Computed values

Formula & Space group & Functional & Volume [Å³/atom] \\
\hline
orthorhombic MoNb5 & Cmmm & HSEsol & 17.0 \\